HSE06 (partly with r2SCAN force constants) + T-matrix and Boltzmann transport predicts that the point defect Auᵢ in wurtzite aluminium nitride (P6₃mc) (charge +1, no free-carrier scattering, averaged over directions) (remark: the same calculation in r2SCAN missed its lab check on dopants that give free carriers; the defect's scattering is probably a little low; rough, as an atom is too loosely held to be harmonic) has a defect density required to reduce the lattice thermal conductivity by 10% at 300 K of 1.7e+18 cm^-3 and a defect density required to reduce the lattice thermal conductivity by 50% at 300 K of 2.6e+19 cm^-3.